formula; symmetry; functional; volume per atom [A^3/atom]
ScGaO3; Pnma; r2SCAN; 10.1